Calculated properties

* SrGa2(P2O7)2 (space group P-1): DFT (r2SCAN) average frequency weighted by the Sr partial VDOS 112 cm-1, average frequency weighted by the Ga partial VDOS 235 cm-1, average frequency weighted by the P partial VDOS 653 cm-1, average frequency weighted by the O partial VDOS 536 cm-1
* chalcopyrite zinc tin arsenide: r²SCAN+rVV10 pressure coefficient of the highest-frequency mode 6.6 cm-1/GPa, Gruneisen parameter of the highest phonon mode 1.78, lowest Grüneisen parameter among modes from 50 cm-1 upward -1.7, K_0 65 GPa